First-principles data

When Cs4I3F (I-4m2) is calculated with r²SCAN+rVV10, the volume is 43.5 Å³/atom.